We ran DFT (r2SCAN) on LaIr2P [P4/nmm] and found that its formation energy from the elements is -0.77 eV atom⁻¹. We ran r2SCAN+U on indium manganite (MnInO3) [P63/mmc, No. 194] and found that its formation energy from the elements is -1.97 eV atom⁻¹. When Hf2Ni [Fddd, No. 70] is calculated with DFT-PBE, the formation energy from the elements is -0.32 eV atom⁻¹. When LaMgZn2 [Fm-3m] is calculated with DFT (r2SCAN), the formation energy from the elements is -0.34 eV atom⁻¹.